Computed values

compound, space group, case, method, remark, result, lab value
Ti2Fe4GeC, R-3m, -, PET-OMat-S (machine-learned potential), -, mean atomic volume 11.0 Å³/atom, -
BaSrZrTiO6, Pmmm, -, PBEsol, -, E_f -3.32 eV atom⁻¹, -
Cs2Pb2Cl3Br3, P-4m2, "(001) plane strained biaxially by +2%, remaining dimensions unchanged", PET-MAD-S 1.6 (machine-learned potential), -, energy relative to the unstrained structure 5.450 meV/atom; mean in-plane normal stress in the tension-positive convention 1.021 GPa, -
MnPSe3, C2/m, on the lattice of MnPS3, r2SCAN0, "doubtful: the step to a band edge, which was taken from another method's bands, may not hold here", calculated electronic band gap 2.47 eV, unstrained MnPSe3 (R-3): optical gap 2.5 eV
SrCa2F6, I4/mmm, +3% [100] uniaxial strain, PBEsol, -, mean atomic volume 14.3 Å³/atom, -
TiReSSe3, P3m1, -, LDA, -, electronic DOS in a window of about ±0.2 eV centered on the Fermi energy 0.676 states/eV per atom; maximum site-projected spin moment 0.000 μ_B, -
ordered Zr0.5Hf0.5O2, P-4m2, +1% isotropic strain within the (001) plane, PBE, -, lattice constant a 3.648 Å; lattice constant c 5.241 Å; density 7.946 g/cm^3; average distance from each atom to its closest neighbor 2.086 Å; shortest Zr–neighbor distance in the first coordination shell 2.088 Å; first-shell Zr bond distance (max.) 2.088 Å, -
CoCuAl, Fmmm, -, PBEsol, -, electronic DOS in a window of about ±0.2 eV centered on the Fermi energy 0.579 states/eV per atom; spin polarisation near the Fermi level -53.41 %; maximum site-projected spin moment 1.205 μ_B, -
TaTeSe, -, "2D sheet, keeping the MoTeSe lattice", r2SCAN, -, average distance from each atom to its closest neighbor 2.627 Å; height difference Δz between the highest and lowest atoms 3.942 Å; average Ta-site bond length (6 nearest neighbors) 2.676 Å, -
CaCd2P2, P-3m1, -, PBE+D3, -, directionally averaged hole effective mass (harmonic mean) 0.188 m_e, -
HfZrSiGe, Pmm2, -, PET-OMAD-S (machine-learned potential), -, E_f -0.59 eV atom⁻¹, -
YCBr, -, 2D sheet, PBE, -, electronic DOS in a window of about ±0.2 eV centered on the Fermi energy 0.282 states/eV per atom, -